First-principles data

tetragonal ordered CdSn₀.₅Si₀.₅P₂ in I4̄, no. 82, 300 K by r2SCAN => lattice heat conductivity 12 W/(m·K), isotope-pure lattice thermal conductivity (LTC) 12 W/(m·K), lattice thermal conductivity of a polycrystal with 100 nm grains 3.5 W/(m·K), lattice heat diffusivity 7.7 mm²/s, volumetric heat capacity at constant volume 1.57 MJ/(m³ K), heat-capacity-weighted phonon–phonon linewidth in per cent of frequency 0.99
monoclinic RuY₂O₆ in P2₁/c, no. 14, 300 K by r2SCAN => lattice thermal conductivity along the a axis 3.4 W/(m·K), b-direction phonon thermal conductivity k_ph 4.0 W/(m·K), κ_lat (c axis) 2.8 W/(m·K)
CaNi2O4 in P2/c, at 300 K by r2SCAN+U => lattice thermal conductivity along the a axis 6.2 W/(m·K), b-direction phonon thermal conductivity k_ph 9.2 W/(m·K), κ_lat (c axis) 6.2 W/(m·K)
tetragonal MnNaSb in P4/nmm, no. 129, 300 K by r2SCAN => lattice heat conductivity 3.3 W/(m·K), isotope-pure lattice thermal conductivity (LTC) 3.3 W/(m·K), lattice thermal conductivity of a polycrystal with 100 nm grains 2.3 W/(m·K), lattice heat diffusivity 2.1 mm²/s, volumetric heat capacity at constant volume 1.62 MJ/(m³ K), heat-capacity-weighted phonon–phonon linewidth in per cent of frequency 1.6
tetragonal Sr₃Te₂S in I4/mmm, no. 139, 300 K by r2SCAN+rVV10 => lattice thermal conductivity along the a axis 4.1 W/(m·K), b-direction phonon thermal conductivity k_ph 4.1 W/(m·K), κ_lat (c axis) 2.5 W/(m·K)
β-zirconium oxyphosphate, 600 K by r2SCAN => lattice thermal conductivity along the a axis 3.2 W/(m·K), b-direction phonon thermal conductivity k_ph 2.7 W/(m·K), κ_lat (c axis) 2.8 W/(m·K)
monoclinic Ba₂GeTe₅ in Cm, no. 8, 300 K by r2SCAN+rVV10 => lattice thermal conductivity along the a axis 0.35 W/(m·K), b-direction phonon thermal conductivity k_ph 0.51 W/(m·K), κ_lat (c axis) 0.34 W/(m·K)
SrCa5S6 in C2/m, at 300 K by r2SCAN => lattice thermal conductivity along the a axis 9.8 W/(m·K), b-direction phonon thermal conductivity k_ph 9.3 W/(m·K), κ_lat (c axis) 10 W/(m·K)